Simulation summary

## ScAgCuAl (F-43m)
RPA@r2SCAN results
formation enthalpy: -0.3 eV atom⁻¹

## Nb4GaC2P (P-6m2)
PET-MAD-S 1.6 (machine-learned potential) results
formation enthalpy: -0.8 eV atom⁻¹

## Ca2PtIn (P4/mmm)
rev-vdW-DF2 results
formation enthalpy: -0.7 eV atom⁻¹

## Ti6GeSi2 (P-62m)
PET-OMat-S (machine-learned potential) results
formation enthalpy: -0.6 eV atom⁻¹

## W2Sn2Te5Se3 (Pm)
HSE results
remark: doubtful: it includes the strain energy of another functional's geometry
formation enthalpy: -0.1 eV atom⁻¹

## WV2C2 (R-3m)
SevenNet-0 (machine-learned potential) results
formation enthalpy: -0.3 eV atom⁻¹

## KRbNaInF6 (F-43m)
GGA-PBEsol results
formation enthalpy: -2.7 eV atom⁻¹

## CsBrF6 (R-3m)
revTPSS results
formation enthalpy: -1.5 eV atom⁻¹

## NaHg2GaS4 (I-42m)
GGA-PBEsol results
formation enthalpy: -0.6 eV atom⁻¹

## TaWS2Te2 (P3m1)
rVV10 results
formation enthalpy: -0.5 eV atom⁻¹

## RuCuAl4 (R-3m)
revTPSS results
formation enthalpy: -0.2 eV atom⁻¹

## NbRhIr2 (P4/mmm)
LDA results
formation enthalpy: -0.6 eV atom⁻¹

## AuBiOSe (Cmme)
OFR2 results
formation enthalpy: -0.7 eV atom⁻¹

## CGe5Si2 (P3m1)
SCAN results
remark: doubtful: it includes the strain energy of another functional's geometry
formation enthalpy: 0.3 eV atom⁻¹

## GaAl4As5 (Imm2)
PET-MAD-S 1.6 (machine-learned potential) results
formation enthalpy: -0.6 eV atom⁻¹

## Li2TiF6 (P-31m)
rev-vdW-DF2 results
formation enthalpy: -3.3 eV atom⁻¹